{"formula": "F4̄3m GaAs(110) grown on Pnma LaRhO₃(001)", "xc": "r2SCAN+rVV10 with HSE06 band edges", "valence band step from the substrate to the film [eV]": 1.03, "conduction band step from the substrate to the film [eV]": 0.185}
{"formula": "Ca on BAs(001)", "xc": "r2SCAN with HSE06 band edges", "remark": "this method failed a lab check: a barrier's change between two contacts on one III–V crystal; this method failed a lab check: a barrier's change between two nitrides or other such compounds on Si or Ge", "n-type SBH [eV]": 1.17, "p-type SBH [eV]": 0.587}
{"formula": "In₀.₇₅Al₀.₁₈₇₅Ga₀.₀₆₂₅As/AlAs₁₋ₓSbₓ (x = 0.9375) heterojunction on In₀.₈₇₅Al₀.₁₂₅As(001)", "xc": "HSE06+SOC", "conduction band step from the first layer to the second layer [eV]": 1.06, "valence band step from the second layer to the first layer [eV]": -0.327, "calculated band gap Eg of the first layer [eV]": 0.651, "calculated band gap Eg of the second layer [eV]": 1.38}
{"formula": "Fm3̄m SrS(100)/Pnma SrCaSn(001)", "xc": "r2SCAN+rVV10", "ideal work of separation (W_sep) [J/m²]": 0.672, "minimum interfacial distance [Å]": 2.92, "interface dipole barrier [eV]": -0.675}
{"formula": "Cmcm TiSi2(021) on F-43m BN(110)", "xc": "r2SCAN+rVV10", "remark": "this method failed a lab check: work of separation", "ideal work of separation (W_sep) [J/m²]": 1.12}
{"formula": "P63/mmc Ho(0001) on P63mc GaN(0001)A, fit 2", "xc": "r2SCAN+rVV10", "remark": "this method failed a lab check: work of separation", "ideal work of separation (W_sep) [J/m²]": 3.91}
{"formula": "PbTiO₃/CaSnO₃ heterojunction on NdScO₃(001)", "xc": "a dielectric-dependent hybrid+SOC", "valence band step from the second layer to the first layer [eV]": 1.87, "calculated band gap Eg of the first layer [eV]": 2.33, "calculated band gap Eg of the second layer [eV]": 4.69}
{"formula": "P4₂/mnm RuO₂(100)/I4₁/amd ZrSiO₄(100), lattice match 3", "xc": "r2SCAN+rVV10", "remark": "this method failed a lab check: work of separation", "ideal work of separation (W_sep) [J/m²]": 0.437}
{"formula": "Fd-3m ZnAl2O4(110) on Fd-3m Si(110)", "xc": "r2SCAN+rVV10", "ideal work of separation (W_sep) [J/m²]": 1.69, "minimum interfacial distance [Å]": 1.73, "interface dipole barrier [eV]": -0.883}
{"formula": "Fm-3m KF(100) on F-43m AgI(110)", "xc": "r2SCAN+rVV10", "ideal work of separation (W_sep) [J/m²]": 0.170, "minimum interfacial distance [Å]": 2.31, "interface dipole barrier [eV]": -1.17}
{"formula": "a-Al₀.₆Zr₀.₄O₁.₇ deposited on 4H-SiC", "xc": "r2SCAN with hybrid band edges", "remark": "a learned potential made the glass", "valence band step from the insulator to the semiconductor [eV]": 2.34}
{"formula": "GaAs₁₋ₓSbₓ (x = 0.4375)/In₀.₅₆₂₅Ga₀.₄₃₇₅As₀.₈₁₂₅Sb₀.₁₈₇₅ heterojunction on InP(001)", "xc": "HSE06+SOC", "conduction band step from the first layer to the second layer [eV]": -0.383, "valence band step from the second layer to the first layer [eV]": 0.0999, "calculated band gap Eg of the first layer [eV]": 0.690, "calculated band gap Eg of the second layer [eV]": 0.407}